Simulation summary

We ran DFT (PBEsol) on the point defect V_Mg^0 in Mg2Au9Zn (space group No. 123) (relative to the pure elements, supercell of 24 atoms) and found that its defect formation energy is 1.93 eV.